DFT results

O vacancy near the a-Al2O3/ZnO(11-20) interface, interface 2, depth 2.3 Å into a-Al2O3, 3 aluminum neighbors by HSE06 (remark: one site in one model; a nearby site is lower; a lower state of another sort isn't counted; not converged with the cell's size; a lower structure may be missing; this method missed its lab check; includes rebonding) -> defect transition level above the valence band of ZnO for charge +1 → +2, without lattice relaxation after the transition 0.15 eV, relaxation energy after the vertical transition from charge +1 to +2 1.68 eV, total mass-weighted displacement, +2/+1 17.2 amu^½ Å